Q: What does DFT (PBEsol) give for ordered Cu2ZrSe2.5S0.5 [Cm]?
A: The transverse acoustic velocity vT in polycrystalline form is 2.046 km s⁻¹ and the Debye temperature (elastic) is 252.2 K.

Q: What does r2SCAN meta-GGA give for Zr2C [P42/mnm]?
A: The calculated Eg is 0.00 eV.

Q: What does mBEEF give for RbHO [Cmc21]?
A: The cell volume per atom is 16.7 Å³/atom.

Task: estimate the HSE06 hybrid DFT result for ReVP2 [P-3m1].
Answer: calculated Eg 0.00 eV

Q: What does PET-MAD-S 1.6 (machine-learned potential) give for AlLa3C [Pm-3m]?
A: The ΔEf is -0.33 eV/atom.

Task: estimate the r2SCAN meta-GGA result for MnBaAs [P4/nmm] (remark: doubtful: it relaxed to a cell whose proportions differ from the given one's by over 8%).
Answer: net magnetic moment μ 1.32 μB per atom

Q: What does r2SCAN meta-GGA give for GaLi3 [Fm-3m] (under biaxial strain of -1.2% in the (110) plane)?
A: The theoretical density is 2.408 g cm⁻³, the average nearest-neighbour interatomic distance is 2.711 Å, the shortest Ga–neighbor distance in the first coordination shell is 2.713 Å, the maximum first-shell bond length around gallium is 2.742 Å and the out-of-plane strain ε⊥ for the (110) orientation is 0.471 %.

Task: estimate the LAK result for L12 Pt3Ti [Pm-3m].
Answer: ΔEf -0.88 eV/atom